Relaxed structures from a DFT study of Ga on As's site in GaAs (F-43m)

They can include metastable forms and reference structures, such as a clean host or a free molecule. Learned potentials proposed many of the starting structures, and made any amorphous part.

A periodic cell (As107Ga109, net moment 2 μB), relaxed in HSE06:
216
Lattice="0 0 -17.0037 17.0042 0 0 0 -17.0043 0" pbc="T T T"
Ga 8.501 -14.174 -17.001
Ga 5.668 -11.336 -17.002
Ga 2.839 -8.5 -16.999
Ga 8.511 -8.511 -17.001
Ga 14.174 -8.501 -17.001
Ga 0.02 -5.659 -16.99
Ga 5.692 -5.693 -16.997
Ga 11.336 -5.668 -17.002
Ga 2.843 -2.843 -16.995
Ga 8.5 -2.839 -16.999
Ga 5.659 -0.021 -16.99
As 1.423 -15.598 -15.595
As 7.082 -15.592 -15.589
As 12.754 -15.589 -15.589
As 4.252 -12.754 -15.586
As 9.92 -12.755 -15.587
As 15.588 -12.754 -15.589
As 1.418 -9.919 -15.586
As 7.09 -9.924 -15.584
As 12.755 -9.92 -15.587
As 4.26 -7.094 -15.578
As 9.924 -7.089 -15.585
As 15.591 -7.082 -15.589
As 1.45 -4.28 -15.559
As 7.094 -4.26 -15.578
As 12.755 -4.251 -15.587
As 4.279 -1.451 -15.558
As 9.919 -1.418 -15.586
As 15.599 -1.422 -15.595
Ga 0 -14.173 -14.172
Ga 5.668 -14.175 -14.17
Ga 11.336 -14.172 -14.17
Ga 2.836 -11.336 -14.17
Ga 8.504 -11.341 -14.168
Ga 14.172 -11.336 -14.17
Ga 0.003 -8.501 -14.169
Ga 5.673 -8.51 -14.165
Ga 11.341 -8.504 -14.168
Ga 8.51 -5.673 -14.165
Ga 14.175 -5.668 -14.17
Ga 0.021 -2.848 -14.18
Ga 11.337 -2.836 -14.17
Ga 2.848 -0.021 -14.179
Ga 8.501 -0.003 -14.169
Ga 14.173 0 -14.172
Ga 2.841 -5.692 -14.146
Ga 5.693 -2.841 -14.145
As 4.249 -15.592 -12.756
As 9.919 -15.588 -12.754
As 15.591 -15.591 -12.755
As 1.42 -12.755 -12.754
As 7.085 -12.757 -12.753
As 12.754 -12.754 -12.755
As 9.921 -9.921 -12.753
As 15.588 -9.919 -12.755
As 12.757 -7.085 -12.753
As 15.592 -4.249 -12.757
As 1.421 -1.421 -12.755
As 12.755 -1.42 -12.754
As 4.253 -9.924 -12.748
As 1.419 -7.101 -12.737
As 7.089 -7.089 -12.749
As 4.26 -4.26 -12.744
As 9.924 -4.254 -12.749
As 7.102 -1.419 -12.736
Ga 2.837 -14.174 -11.337
Ga 8.502 -14.172 -11.336
Ga 14.17 -14.17 -11.34
Ga -0.001 -11.336 -11.338
Ga 5.67 -11.341 -11.334
Ga 11.337 -11.337 -11.336
Ga 2.837 -8.511 -11.327
Ga 8.504 -8.505 -11.334
Ga 14.172 -8.502 -11.336
Ga 0.003 -5.669 -11.337
Ga 5.673 -5.673 -11.328
Ga 11.341 -5.67 -11.334
Ga 2.839 -2.839 -11.338
Ga 8.511 -2.837 -11.327
Ga 14.174 -2.837 -11.338
Ga 0.005 -0.005 -11.339
Ga 5.669 -0.003 -11.337
Ga 11.336 0.001 -11.338
As 1.417 -15.588 -9.921
As 7.084 -15.588 -9.92
As 12.751 -15.585 -9.924
As 4.251 -12.755 -9.918
As 9.918 -12.753 -9.92
As 15.585 -12.751 -9.924
As 1.416 -9.921 -9.917
As 7.085 -9.921 -9.917
As 12.753 -9.918 -9.92
As 4.253 -7.089 -9.914
As 9.921 -7.085 -9.917
As 15.588 -7.083 -9.92
As 1.418 -4.252 -9.919
As 7.089 -4.254 -9.914
As 12.755 -4.251 -9.918
As 4.252 -1.419 -9.919
As 9.921 -1.417 -9.917
As 15.588 -1.417 -9.921
Ga -0.001 -14.167 -8.509
Ga 5.668 -14.172 -8.502
Ga 11.334 -14.17 -8.504
Ga 2.835 -11.333 -8.506
Ga 8.502 -11.337 -8.501
Ga 14.169 -11.335 -8.504
Ga -0.001 -8.5 -8.502
Ga 5.67 -8.504 -8.498
Ga 11.337 -8.502 -8.501
Ga 2.836 -5.668 -8.502
Ga 8.504 -5.67 -8.498
Ga 14.172 -5.669 -8.502
Ga 0.002 -2.834 -8.504
Ga 5.668 -2.836 -8.502
Ga 11.333 -2.836 -8.506
Ga 2.834 -0.002 -8.504
Ga 8.5 0.001 -8.502
Ga 14.167 0.001 -8.509
As 4.249 -15.589 -7.084
As 9.914 -15.585 -7.087
As 15.579 -15.579 -7.097
As 7.083 -12.754 -7.085
As 1.411 -12.741 -7.098
As 12.75 -12.75 -7.088
As 4.251 -9.92 -7.083
As 9.918 -9.918 -7.085
As 15.585 -9.914 -7.087
As 1.42 -7.084 -7.083
As 7.085 -7.085 -7.082
As 12.753 -7.083 -7.085
As 4.251 -4.252 -7.084
As 9.92 -4.251 -7.083
As 15.588 -4.249 -7.084
As 1.416 -1.416 -7.086
As 7.084 -1.42 -7.083
As 12.741 -1.411 -7.098
Ga 16.995 -16.996 -5.685
Ga 8.498 -14.17 -5.668
Ga 14.166 -14.166 -5.672
Ga 2.835 -14.149 -5.69
Ga -0.001 -11.329 -5.671
Ga 5.668 -11.336 -5.666
Ga 11.334 -11.335 -5.669
Ga 2.837 -8.501 -5.664
Ga 8.502 -8.502 -5.666
Ga 14.17 -8.498 -5.668
Ga 0 -5.666 -5.665
Ga 5.668 -5.668 -5.663
Ga 11.336 -5.669 -5.666
Ga 2.833 -2.834 -5.668
Ga 8.501 -2.837 -5.664
Ga 14.148 -2.835 -5.69
Ga 5.666 0 -5.665
Ga 11.329 0.001 -5.671
As 1.398 -15.552 -4.286
As 12.741 -15.579 -4.259
As 9.914 -12.751 -4.253
As 15.579 -12.741 -4.259
As 1.417 -9.917 -4.251
As 7.083 -9.919 -4.25
As 12.751 -9.914 -4.253
As 9.918 -7.084 -4.25
As 9.917 -1.417 -4.25
As 15.552 -1.399 -4.286
As 7.083 -15.591 -4.247
As 4.249 -12.754 -4.25
As 4.249 -7.082 -4.247
As 15.591 -7.083 -4.248
As 1.422 -4.243 -4.24
As 7.082 -4.249 -4.247
As 12.754 -4.249 -4.25
As 4.243 -1.422 -4.239
Ga 2.805 -16.955 -2.882
Ga 16.956 -2.805 -2.882
Ga 14.153 -16.996 -2.843
Ga 5.666 -14.173 -2.834
Ga 11.329 -14.167 -2.835
Ga 16.995 -14.153 -2.843
Ga 2.834 -11.334 -2.832
Ga 8.5 -11.336 -2.835
Ga 14.167 -11.329 -2.835
Ga 0.005 -8.499 -2.829
Ga 5.669 -8.501 -2.831
Ga 11.336 -8.5 -2.835
Ga 2.848 -5.659 -2.814
Ga 8.501 -5.669 -2.831
Ga 14.173 -5.666 -2.834
Ga 5.658 -2.848 -2.813
Ga 11.334 -2.834 -2.832
Ga 8.499 -0.005 -2.829
As 4.243 -15.598 -1.411
As 9.917 -15.588 -1.417
As 15.552 -15.552 -1.436
As 1.416 -12.752 -1.418
As 7.084 -12.755 -1.414
As 12.741 -12.741 -1.423
As 4.252 -9.919 -1.416
As 9.921 -9.921 -1.418
As 15.588 -9.917 -1.417
As 1.421 -7.083 -1.413
As 7.101 -7.102 -1.415
As 12.755 -7.084 -1.414
As 4.279 -4.28 -1.384
As 9.919 -4.252 -1.416
As 15.599 -4.243 -1.412
Ga 1.464 -1.462 -1.37
As 7.083 -1.421 -1.413
As 12.752 -1.416 -1.418
Ga 16.956 -16.955 -0.029
Ga 2.833 -14.17 -0.001
Ga 14.148 -14.149 0.001
Ga 0.002 -11.334 0
Ga 11.333 -11.333 0.001
Ga 14.171 -2.833 -0.001
Ga 11.334 -0.002 0

A periodic cell (As107Ga109, charge -1, net moment 1 μB), relaxed in HSE06:
216
Lattice="0 0 -17.0037 17.0042 0 0 0 -17.0043 0" pbc="T T T"
Ga 0.006 -11.333 -16.997
Ga 2.853 -8.491 -16.987
Ga 14.176 -8.494 -16.993
Ga 11.337 -5.664 -16.999
Ga 14.169 -2.813 -16.994
Ga 5.66 -0.011 -16.996
As 1.415 -15.599 -15.589
As 7.085 -15.587 -15.59
As 12.737 -15.573 -15.589
As 4.249 -12.756 -15.588
As 9.92 -12.752 -15.589
As 15.589 -12.754 -15.586
As 1.42 -9.913 -15.584
As 7.1 -9.935 -15.588
As 12.753 -9.918 -15.583
As 4.278 -7.105 -15.563
As 9.917 -7.085 -15.587
As 15.594 -7.074 -15.569
As 7.076 -4.253 -15.589
As 12.755 -4.248 -15.585
As 4.231 -1.441 -15.623
As 9.916 -1.418 -15.588
As 15.56 -1.394 -15.569
Ga 1.463 -4.218 -15.543
Ga 14.151 -16.988 -14.176
Ga 0.002 -14.18 -14.172
Ga 5.661 -14.18 -14.171
Ga 11.328 -14.166 -14.17
Ga 2.836 -11.334 -14.168
Ga 8.504 -11.347 -14.17
Ga 14.173 -11.338 -14.167
Ga 0.017 -8.491 -14.15
Ga 5.686 -8.519 -14.176
Ga 11.331 -8.504 -14.167
Ga 2.799 -5.672 -14.205
Ga 8.494 -5.668 -14.171
Ga 16.96 -2.907 -14.22
Ga 5.637 -2.842 -14.176
Ga 11.336 -2.833 -14.168
Ga 2.823 -0.041 -14.181
Ga 8.495 -0.004 -14.17
Ga 14.169 -5.659 -14.149
As 4.239 -15.605 -12.765
As 9.914 -15.588 -12.754
As 15.584 -15.59 -12.752
As 1.416 -12.756 -12.755
As 7.081 -12.76 -12.755
As 12.751 -12.755 -12.752
As 9.916 -9.925 -12.751
As 15.587 -9.919 -12.753
As 4.253 -4.282 -12.751
As 9.915 -4.252 -12.754
As 1.381 -1.443 -12.775
As 7.074 -1.425 -12.762
As 4.254 -9.921 -12.75
As 1.44 -7.105 -12.726
As 7.086 -7.089 -12.749
As 12.745 -7.09 -12.75
As 15.55 -4.24 -12.715
As 12.749 -1.413 -12.749
Ga 2.828 -2.842 -11.368
Ga 2.833 -14.18 -11.343
Ga 8.498 -14.174 -11.337
Ga 14.172 -14.172 -11.337
Ga 0 -11.338 -11.336
Ga 5.665 -11.341 -11.339
Ga 11.336 -11.338 -11.335
Ga 2.828 -8.519 -11.318
Ga 8.501 -8.503 -11.336
Ga 14.171 -8.503 -11.334
Ga 5.673 -5.661 -11.331
Ga 11.331 -5.67 -11.334
Ga 17.002 -5.675 -11.35
Ga 8.495 -2.834 -11.34
Ga 14.146 -2.838 -11.312
Ga 0.008 -0.012 -11.345
Ga 5.661 -0.007 -11.342
Ga 11.332 -0.001 -11.338
As 1.413 -15.588 -9.92
As 7.08 -15.591 -9.924
As 12.75 -15.587 -9.92
As 4.249 -12.76 -9.923
As 9.917 -12.755 -9.92
As 15.585 -12.753 -9.918
As 1.415 -9.935 -9.904
As 7.083 -9.923 -9.92
As 12.753 -9.921 -9.917
As 4.254 -7.089 -9.918
As 9.918 -7.089 -9.916
As 15.587 -7.086 -9.917
As 1.415 -4.253 -9.928
As 7.093 -4.253 -9.911
As 12.733 -4.254 -9.901
As 4.242 -1.425 -9.93
As 9.914 -1.417 -9.921
As 15.583 -1.415 -9.918
Ga -0.001 -14.17 -8.503
Ga 5.667 -14.174 -8.506
Ga 11.335 -14.171 -8.503
Ga 2.834 -11.347 -8.499
Ga 8.501 -11.337 -8.503
Ga 14.171 -11.336 -8.5
Ga -0.001 -8.504 -8.501
Ga 5.668 -8.503 -8.503
Ga 11.338 -8.503 -8.5
Ga 2.832 -5.668 -8.51
Ga 8.505 -5.669 -8.498
Ga 14.17 -5.67 -8.501
Ga 0.001 -2.837 -8.51
Ga 5.664 -2.834 -8.509
Ga 11.326 -2.833 -8.497
Ga 2.834 -0.004 -8.509
Ga 8.498 -0.001 -8.506
Ga 14.17 0.001 -8.503
As 4.25 -15.588 -7.09
As 9.917 -15.587 -7.087
As 15.584 -15.583 -7.086
As 1.415 -12.752 -7.084
As 7.084 -12.755 -7.087
As 12.752 -12.753 -7.084
As 4.252 -9.925 -7.088
As 9.919 -9.92 -7.085
As 15.586 -9.919 -7.08
As 1.417 -7.085 -7.087
As 7.088 -7.089 -7.086
As 12.754 -7.086 -7.081
As 4.25 -4.252 -7.089
As 9.92 -4.253 -7.084
As 15.587 -4.251 -7.086
As 1.416 -1.418 -7.088
As 7.083 -1.417 -7.09
As 12.749 -1.414 -7.088
Ga -0.001 -17.002 -5.673
Ga 11.336 -17.002 -5.668
Ga 2.834 -14.166 -5.676
Ga 8.501 -14.171 -5.669
Ga 14.171 -14.167 -5.666
Ga 0 -11.335 -5.664
Ga 5.669 -11.338 -5.668
Ga 11.338 -11.335 -5.666
Ga 2.837 -8.504 -5.673
Ga 8.504 -8.503 -5.666
Ga 14.174 -8.499 -5.662
Ga 0.005 -5.663 -5.667
Ga 5.67 -5.67 -5.673
Ga 11.336 -5.668 -5.668
Ga 2.836 -2.833 -5.668
Ga 8.507 -2.833 -5.678
Ga 14.169 -2.831 -5.673
Ga 5.666 -0.001 -5.672
As 1.415 -15.573 -4.267
As 7.083 -15.587 -4.254
As 12.753 -15.584 -4.252
As 4.252 -12.755 -4.253
As 9.92 -12.752 -4.252
As 1.421 -9.918 -4.25
As 7.087 -9.92 -4.251
As 4.254 -7.09 -4.258
As 7.103 -4.254 -4.271
As 12.747 -4.245 -4.257
As 4.254 -1.413 -4.255
As 9.916 -1.414 -4.255
As 15.584 -1.413 -4.258
As 15.587 -12.749 -4.247
As 12.756 -9.917 -4.248
As 9.923 -7.086 -4.25
As 15.592 -7.079 -4.245
As 1.419 -4.248 -4.249
Ga 2.828 -16.988 -2.853
Ga 5.692 -2.838 -2.858
Ga 14.171 -17.002 -2.834
Ga -0.001 -14.172 -2.832
Ga 5.667 -14.172 -2.833
Ga 11.339 -14.167 -2.833
Ga 2.837 -11.338 -2.832
Ga 8.504 -11.335 -2.834
Ga 14.175 -11.329 -2.829
Ga 0.011 -8.493 -2.827
Ga 5.67 -8.502 -2.833
Ga 11.342 -8.499 -2.83
Ga 2.855 -5.659 -2.834
Ga 8.503 -5.67 -2.835
Ga 14.165 -5.658 -2.839
Ga 0.01 -2.813 -2.835
Ga 11.331 -2.831 -2.835
Ga 8.501 0.001 -2.834
As 4.289 -4.239 -1.454
As 4.252 -15.589 -1.42
As 9.918 -15.583 -1.42
As 15.589 -15.59 -1.415
As 1.417 -12.754 -1.415
As 7.085 -12.753 -1.42
As 12.757 -12.749 -1.417
As 4.251 -9.919 -1.417
As 9.924 -9.919 -1.418
As 15.594 -9.91 -1.41
As 1.434 -7.072 -1.409
As 7.087 -7.086 -1.417
As 12.759 -7.079 -1.412
As 9.917 -4.251 -1.417
As 15.574 -4.226 -1.43
As 1.435 -1.394 -1.444
As 7.086 -1.415 -1.421
As 12.745 -1.413 -1.421
Ga 11.331 -17.002 -0.001
Ga 2.832 -14.18 0.002
Ga 8.501 -14.169 -0.001
Ga 14.172 -14.172 -0.001
Ga 5.668 -11.338 0
Ga 11.34 -11.335 0
Ga 8.503 -8.504 -0.001
Ga 5.654 -5.675 -0.002
Ga 16.978 -5.653 -0.024
Ga 2.786 -2.905 -0.043
Ga 8.494 -2.837 0.001
Ga -0.001 -0.022 -0.002

A periodic cell (As107Ga109, charge -2), relaxed in HSE06:
216
Lattice="0 0 -17.0037 17.0042 0 0 0 -17.0043 0" pbc="T T T"
Ga 14.173 -8.499 -17.001
Ga 0.003 -5.666 -16.995
Ga 2.831 -2.838 -16.995
Ga 14.172 -2.834 -17.002
Ga -0.002 -0.003 -17.002
Ga 5.664 -0.004 -17.001
As 1.416 -15.576 -15.6
As 7.084 -15.588 -15.587
As 12.754 -15.59 -15.586
As 4.252 -12.755 -15.589
As 9.919 -12.754 -15.588
As 15.586 -12.754 -15.587
As 1.418 -9.934 -15.602
As 7.084 -9.919 -15.588
As 12.753 -9.919 -15.587
As 4.248 -7.083 -15.587
As 9.92 -7.088 -15.589
As 15.585 -7.087 -15.584
As 1.417 -4.252 -15.575
As 7.098 -4.253 -15.602
As 12.74 -4.252 -15.6
As 4.252 -1.416 -15.585
As 9.919 -1.416 -15.587
As 15.591 -1.422 -15.583
Ga 2.817 -16.999 -14.176
Ga -0.002 -14.173 -14.168
Ga 5.664 -14.174 -14.167
Ga 11.338 -14.173 -14.17
Ga 2.836 -11.337 -14.17
Ga 8.501 -11.336 -14.17
Ga 14.174 -11.335 -14.167
Ga 0.016 -8.511 -14.179
Ga 5.666 -8.501 -14.169
Ga 11.339 -8.499 -14.167
Ga 8.502 -5.671 -14.17
Ga 14.164 -5.652 -14.176
Ga 5.677 -2.85 -14.179
Ga 11.338 -2.834 -14.168
Ga 8.5 -0.004 -14.167
Ga 14.174 -0.005 -14.166
Ga 2.836 -5.671 -14.144
Ga 0 -2.835 -14.139
As 4.252 -15.591 -12.755
As 9.919 -15.588 -12.755
As 1.417 -12.754 -12.752
As 7.085 -12.754 -12.756
As 12.753 -12.754 -12.755
As 4.248 -9.918 -12.752
As 9.92 -9.921 -12.756
As 15.585 -9.917 -12.755
As 1.393 -7.097 -12.767
As 7.083 -7.083 -12.752
As 12.756 -7.087 -12.755
As 9.919 -4.252 -12.752
As 15.579 -4.278 -12.761
As 4.263 -4.228 -12.767
As 1.443 -1.41 -12.761
As 7.082 -1.416 -12.755
As 15.592 -15.592 -12.749
As 12.757 -1.422 -12.749
Ga 5.677 -16.996 -11.321
Ga 2.831 -14.18 -11.333
Ga 8.507 -14.166 -11.337
Ga 14.172 -14.173 -11.338
Ga 0.003 -11.328 -11.333
Ga 5.666 -11.336 -11.339
Ga 11.331 -11.343 -11.337
Ga 2.835 -8.475 -11.34
Ga 8.501 -8.502 -11.339
Ga 14.161 -8.511 -11.32
Ga 5.641 -5.67 -11.34
Ga 11.345 -5.666 -11.333
Ga 0.05 -5.627 -11.286
Ga 2.793 -2.885 -11.287
Ga 8.493 -2.838 -11.333
Ga 14.201 -2.835 -11.336
Ga 0.001 -0.032 -11.336
Ga 11.338 -0.003 -11.338
As 1.417 -15.6 -9.919
As 7.099 -15.573 -9.918
As 12.741 -15.576 -9.92
As 4.248 -12.753 -9.92
As 9.918 -12.754 -9.919
As 15.588 -12.754 -9.919
As 1.416 -9.906 -9.921
As 7.096 -9.931 -9.922
As 12.738 -9.934 -9.918
As 4.258 -7.093 -9.899
As 9.918 -7.083 -9.92
As 15.573 -7.097 -9.943
As 7.071 -4.25 -9.92
As 12.765 -4.252 -9.919
Ga 1.411 -4.246 -9.925
As 4.263 -1.404 -9.944
As 9.919 -1.419 -9.92
As 15.579 -1.41 -9.893
Ga 2.782 -5.617 -8.555
Ga 14.164 -16.999 -8.519
Ga 0.003 -14.18 -8.505
Ga 5.666 -14.171 -8.501
Ga 11.331 -14.167 -8.504
Ga 2.83 -11.327 -8.506
Ga 8.505 -11.34 -8.504
Ga 14.171 -11.337 -8.501
Ga 5.672 -8.507 -8.521
Ga 11.335 -8.502 -8.501
Ga 17.001 -8.475 -8.501
Ga 8.492 -5.665 -8.506
Ga 14.197 -5.671 -8.5
Ga 0.049 -2.885 -8.543
Ga 5.64 -2.831 -8.501
Ga 11.345 -2.838 -8.505
Ga 2.836 -0.028 -8.5
Ga 8.502 -0.001 -8.5
As 4.248 -15.589 -7.088
As 9.92 -15.586 -7.084
As 15.585 -15.591 -7.084
As 1.416 -12.753 -7.088
As 7.085 -12.752 -7.084
As 12.751 -12.755 -7.084
As 4.25 -9.914 -7.086
As 9.916 -9.92 -7.085
As 15.588 -9.918 -7.088
As 1.437 -7.092 -7.078
As 7.079 -7.085 -7.086
As 12.753 -7.083 -7.088
As 4.258 -4.273 -7.079
As 9.918 -4.251 -7.088
As 15.573 -4.228 -7.073
As 1.392 -1.404 -7.074
As 7.083 -1.419 -7.088
As 12.755 -1.416 -7.084
Ga 0.016 -16.996 -5.66
Ga 2.835 -14.171 -5.67
Ga 8.5 -14.171 -5.669
Ga 14.173 -14.174 -5.672
Ga 5.663 -11.332 -5.673
Ga 11.336 -11.335 -5.67
Ga 17.001 -11.336 -5.67
Ga 2.815 -8.507 -5.664
Ga 8.497 -8.498 -5.673
Ga 14.172 -8.501 -5.67
Ga 11.336 -5.671 -5.67
Ga 17.001 -5.67 -5.696
Ga 5.672 -5.65 -5.664
Ga 14.161 -2.85 -5.659
Ga 2.835 -2.831 -5.696
Ga 8.501 -2.832 -5.67
Ga 5.666 -0.002 -5.67
Ga 11.339 -0.004 -5.672
As 7.084 -15.587 -4.252
As 12.753 -15.588 -4.252
As 4.252 -12.751 -4.252
As 9.918 -12.753 -4.252
As 15.585 -12.754 -4.251
As 7.083 -9.918 -4.254
As 12.752 -9.919 -4.252
As 4.25 -7.085 -4.257
As 9.917 -7.087 -4.252
As 15.588 -7.083 -4.253
As 1.416 -4.25 -4.265
As 4.248 -1.419 -4.253
As 9.919 -1.415 -4.251
As 15.585 -1.416 -4.254
As 1.418 -15.573 -4.238
As 1.415 -9.931 -4.24
As 12.738 -4.253 -4.238
As 7.096 -4.25 -4.24
Ga -0.001 -14.166 -2.829
Ga 5.667 -14.171 -2.836
Ga 11.337 -14.172 -2.836
Ga 2.832 -11.34 -2.831
Ga 8.5 -11.335 -2.837
Ga 14.17 -11.336 -2.835
Ga 5.663 -8.498 -2.839
Ga 11.336 -8.502 -2.836
Ga 17.001 -8.502 -2.835
Ga 2.83 -5.665 -2.845
Ga 8.505 -5.667 -2.831
Ga 14.171 -5.671 -2.834
Ga 0.003 -2.838 -2.843
Ga 5.667 -2.832 -2.835
Ga 11.331 -2.834 -2.829
Ga 2.836 -0.002 -2.835
Ga 8.501 -0.001 -2.835
Ga 14.173 -0.004 -2.836
As 4.252 -15.587 -1.417
As 9.919 -15.588 -1.417
As 15.586 -15.588 -1.417
As 1.417 -12.754 -1.418
As 7.085 -12.753 -1.418
As 12.753 -12.754 -1.417
As 4.252 -9.92 -1.42
As 9.918 -9.92 -1.418
As 15.585 -9.92 -1.417
As 1.416 -7.083 -1.418
As 7.085 -7.087 -1.42
As 12.751 -7.088 -1.417
As 4.248 -4.251 -1.419
As 9.918 -4.252 -1.418
As 15.588 -4.252 -1.417
As 1.417 -1.419 -1.418
As 7.085 -1.415 -1.417
As 12.753 -1.416 -1.417
Ga 2.832 -14.167 -0.005
Ga 8.501 -14.172 0.001
Ga 14.171 -14.173 0.001
Ga -0.001 -11.343 -0.005
Ga 5.667 -11.335 0
Ga 11.337 -11.336 0.001
Ga 2.835 -8.502 -0.001
Ga 8.5 -8.502 0
Ga 5.666 -5.67 -0.001
Ga 11.331 -5.668 -0.005
Ga 8.507 -2.834 -0.005
Ga 11.338 -0.001 0.001
